(101)-oriented alpha-cristobalite SiO<sub>2</sub> with 4.9 Q3 Si-OH surface sites per nm², band of the antisymmetric N-C stretch of CH3 bonded to N (mixed with the rock of CH3 bonded to C; 2 modes per cell) at the reacting site after the step O-H* + Mo(NtBu)2(NMe2)2 → O-Mo(NtBu)2(NMe2)* + HNMe2, 1.6 nm² surface cell
functional: rev-vdW-DF2
remark: not checked against measurements; the product may have lower forms
IR intensity per cell with the field normal to the surface: 1.1 km/mol